| Formula | Space group | System | Theory | Remark | Result | lab value |
|---|---|---|---|---|---|---|
| ZnSe | R3m | V_Se× (site 2 of 4), 32-atom supercell | r²SCAN+D3(BJ) | - | calculated largest spacing between adjacent energy levels near the Fermi level 1.596 eV; calculated energy of the lowest unoccupied state relative to the highest occupied state 1.596 eV | undoped ZnSe (F-43m): band gap 2.8 eV (0 K) |
| Al4P3As | Amm2 | neutral P vacancy (site 2 of 4), 32-atom cell | B3PW91 | doubtful: the cells may be in different spin or electronic states, so their differences needn't come from the stated change | calculated largest spacing between adjacent energy levels near the Fermi level 1.219 eV; total spin moment ms of the cell 0.000 μ_B; maximum local spin moment 0.000 μ_B | - |